r²SCAN+rVV10 gives polar orthorhombic ZrO2 (space group Pca2_1) with 6.25% of the cations replaced by Ge and 6.25% by Sn (fully relaxed at zero stress, one Zr28Ge2Sn2O64 special quasirandom structure, uniform switching path that exchanges the polar and spacer layers) a V/N_cation at the transition state of 33.98 Å3 and a theoretical band gap (at the transition state) of 4.4 eV. HSE06 on r²SCAN geometries gives an O atom (bonded to 2 In and 2 Zn; 3.54 Å from the defect) at an O vacancy (charge 0; the missing O was bonded to 1 In and 2 Zn; nearest metals Zn at 1.4 Å, Zn at 1.7 Å, In at 1.9 Å, Zn at 3.4 Å and Zn at 3.5 Å) in amorphous ternary oxide containing indium and zinc in a mole ratio of 1 to 1 (remark: such values missed their lab check; a learned potential made the glass) a NQCC C_Q for ¹⁷O of 2.75 MHz. r²SCAN on HSE06 geometries gives the Mn(Hf) defect in ordered Hf0.5Zr0.5O2 [Pc, No. 7] (polar orthorhombic phase, Hf and Zr in alternate (001) planes, charge -2, spin 5/2, about C1 symmetry, nucleus: O with 2 Zr at 1.97 to 2.07 Å and 1 Mn at 2.21 Å, 2.21 Å from the atom with the most spin, mean of 2 alike) an atomic spin population (Voronoi partitioning) of 0.044 electrons. rev-vdW-DF2//r²SCAN+rVV10 predicts that the removal of one surface atom as H2O(g) on hydroxylated hexagonal La2O3(0001) (rearranged, surface OH) with 5.0 HCl/nm² adsorbed (1.20 nm² surface cell) (remark: not checked against measurements; a rebuilt layer, which a real surface needn't reach; an upper bound) has an E_rem, lowest value among the sites found, any ligands sourced from the surface of 1.69 eV. PBEsol on rescaled r²SCAN geometries gives a free-standing 0.98 nm diameter [001] nanowire of Cu3Al [Pmmn] (with the a axis shorter than b, 28 atoms per repeat, as Al7Cu21, 300 K, current along the wire) (remark: not checked against measurements) a G_ball of 5.21 G₀, an area-normalized ballistic conductance of 0.538 ×10¹⁵ S/m², a ballistic G/A as a fraction of the bulk value of 0.562 and a bulk-normalized conductivity (CRTA, same τ as bulk) of 0.384. r²SCAN+rVV10//rev-vdW-DF2 predicts that the breakup of surface-bound HCOOH into adsorbed HCO and OH fragments on the (111) face of iridium already carrying 3.9 CO per square nanometer (surface cell area 1.03 nm²) (remark: the same calculation in rev-vdW-DF2 missed its lab check on clean surfaces' barriers; any barrier to entering the layer is left out) has a transition-state energy relative to the gas-phase reactant of -0.55 eV. ωB97M-V//ωB97X-D3(BJ) gives the gas-phase protolysis SiH2(CH3)2 + H2 → SiH3CH3 + CH4 (remark: this method missed its lab check on activation energies) an enthalpic barrier at 298 K from infinitely separated reactants along the singlet reaction path of 299.5 kJ mol⁻¹. PBEsol ΔSCF on HSE06 geometries predicts that an O atom (bonded to 1 Ga at 1.91 Å, 2 Zn at 2.02 to 2.16 Å and 1 Sn at 2.15 Å; bonded to the added Sn; 1.7 Å into the amorphous InGaZnO4 from the interface) at Sn on Ga's site (charge +1; 3.3 Å into the amorphous InGaZnO4 from the interface) in a stack of all-amorphous HfO2-on-InGaZnO4 stack (remark: atoms' shifts narrowly missed their lab check; one small model of the interface; includes a wider rearrangement of the stack) has an O 1s core-level shift relative to the same atom in the defect-free structure of 0.85 eV, an initial-state component of the O 1s CLS vs. the same atom in the defect-free cell of 0.97 eV and an O 1s ΔBE, final-state part (with defect minus without, same atom) of -0.12 eV. PBEsol predicts that Al,H-codoped polar orthorhombic ZrO2 (Pca2₁) with Al on 3.12% of cation sites and H on 1.56% of anion sites (zero external stress, single Zr31AlO63H SQS cell, concerted ferroelectric switching via tetragonal geometry) (remark: not checked against measurements) has a transition-state energy for polarization switching, relative to the initial polar state of 37.6 meV per formula unit, an energy of the polarization-reversed state with respect to the starting state, for a fixed dopant arrangement of 13.7 meV per formula unit and a ½ΔP on switching, c-axis component of 52.0 μC cm⁻². HSE06 gives Zn on Hf's site near the interface of amorphous HfO2 on amorphous InGaZn4O7 (2.5 Å into the amorphous HfO2 from interface 1, at a site bonded to 7 O) (remark: one site in one model; a metastable level; this method missed its lab check) a defect level (0/-1) above E_V of a-HfO2 of 1.70 eV, an E_C − E_t (0/-1, a-HfO2) of 3.86 eV, a defect level (-1/-2) above E_V of a-InGaZn4O7 of 1.52 eV, an E_C − E_t (-1/-2, a-InGaZn4O7) of 0.95 eV, a defect level (-1/-2) above E_V of a-HfO2 of 1.30 eV and an E_C − E_t (-1/-2, a-HfO2) of 4.26 eV. HSE06 predicts that S(O)-Ge(Si) in α-quartz silica [P3_221, No. 154] (charge -1, spin 1/2, about C1 symmetry, nucleus: Ge with 3 O at 1.81 to 1.84 Å and 1 S at 2.39 Å, part of the defect and with the most spin) (remark: a lower, rearranged state exists) has an atomic spin population (Voronoi partitioning) of 0.400 electrons, a PAW-sphere s spin population of the atom of 0.195 electrons, a site-projected net spin of p character (PAW sphere) of 0.085 electrons and an atomic d spin population ρ_d (PAW sphere) of 0.010 electrons. ωB97M-V/SMD//B3LYP-D4 predicts that the second intermediate in the aqueous cleavage of the Sn-O bond of Sn(OH)3-OSn(OH)3 (a cluster model of SnO2) by HO2⁻ (keeping its O-O bond) (3 further explicit waters, etchant at 1 mol/L, a path on which the metal first binds the new group; at this point: with the bond whole and a new group other than water on the metal) has a Wiberg index of the scissile Sn–O bond to the leaving group of 0.39. HSE06 gives an In vacancy near the interface of Al2O3 on As-terminated In0.5Ga0.5As(001) (8.4 Å into the In0.5Ga0.5As from interface 2, the lower As-terminated (001) face of In0.5Ga0.5As against Al2O3, at a site bonded to 4 As) (remark: one site in one model; one charge is only metastable; this method missed its lab check) a vertical trap level above E_V of In0.5Ga0.5As, charge state -2 → -3 of 0.80 eV, a structural relaxation energy after vertical charging, q = -2 to q = -3 of 0.21 eV, a vertical trap level above E_V of In0.5Ga0.5As, charge state -3 → -2 of 0.44 eV, a structural relaxation energy after vertical charging, q = -3 to q = -2 of 0.16 eV and a mass-weighted distortion ΔQ (-2/-3) of 4.4 amu^½ Å. TASK on r²SCAN+rVV10 geometries gives a shorted capacitor of wurtzite Al0.67Sc0.33N (0001) on Pt(111) and under Zr-ended ZrN(111) (8 cation planes thick, ordered alloy with zigzag chains of the rarer cation, fcc Pt and rock-salt ZrN strained to fit the film, abrupt single-domain model, polarized toward the top interface) (remark: the same calculation in HSE06 missed its lab check) a Schottky barrier for electrons Φ_Bn (P away from the contact) of 2.15 eV, an E_C − E_F at the interface that the polarisation points towards of 0.69 eV, a hole SBH at the interface on the tail side of the polarization vector of 1.50 eV and a hole barrier Φ_h at the interface with positive bound polarization charge of 2.95 eV. ωB97X-D3(BJ) predicts that the gas-phase protolysis Ti(NH2)CpCl2 + NH3 → Ti(NH2)2CpCl + HCl has a r(Ti–Cl) of the reacting bond in the first reactant of 2.24 Å, a Mayer bond order in reactant 1 of the Ti–Cl bond involved in the reaction of 1.06, a Ti partial charge in the first reactant (Hirshfeld scheme) of 0.38 e, a H–N interatomic distance for the bond undergoing reaction in the second reactant of 1.01 Å and a Mayer bond order of the second reactant's reacting hydrogen–nitrogen bond of 1.00. r2SCAN predicts that migration of the cadmium interstitial in V2AlC (vanadium aluminum carbide) [P6_3/mmc, No. 194] has a transition-state cadmium magnetic moment of 0 μB, a defect relaxation volume in the saddle-point configuration of 21.8 Å3, a shortest Cd–Al separation in the transition-state geometry of 2.29 Å and a shortest Cd–V separation in the transition-state geometry of 2.63 Å.